First-principles data

When an N vacancy with added O near the interface of SiO2 on the polar faces of GaN (1.3 Å into the GaN from interface 1, the Ga face, (0001), of GaN against SiO2) is calculated with DFT-r2SCAN (remark: one site in one model; the defect moves or rebonds away from this site; includes a wider rearrangement of the stack; its rebonding leaves an atom further out short of a bond; not checked against measurements), the passivation energy referenced to molecular O2 (negative = exothermic, EF at mid-gap of GaN) is -4.32 eV and the passivation reaction energy (negative if exothermic) from H2O, releasing H2 (Fermi level at mid-gap of GaN) is -1.83 eV.

When a regular Si-Si bond with added O near the interface of nitrided SiO2 on Si(001) (depth in Si = 1.2 Å, relative to interface 1) is calculated with DFT-HSE06 (remark: one site in one model; not checked against measurements), the passivation energy relative to O2 molecules (negative if exothermic) with the Fermi level at Si midgap is -4.31 eV and the passivation reaction energy (negative if exothermic) from H2O, releasing H2 (Fermi level at mid-gap of Si) is -1.69 eV.